Simulation summary

Q: What does r2SCAN meta-GGA give for an O atom (bonded to 2 Ga and 1 Zn; 2.78 Å from the defect) at an O vacancy holding one H (charge -1; as H on metal; the missing O was bonded to 1 Ga and 3 Zn; nearest metals Ga at 1.8 Å, Zn at 2.6 Å, Zn at 2.6 Å, Zn at 2.7 Å and Ga at 2.8 Å) in Ga-Zn-O in the amorphous phase (Ga:Zn at. ratio 1:1) (remark: such values missed their lab check; a learned potential made the glass; metals trap two of the electrons; includes a lasting rearrangement of the glass)?
A: The ¹⁷O quadrupolar coupling constant C_Q is 5.61 MHz and the electric-field-gradient (EFG) asymmetry η is 0.47.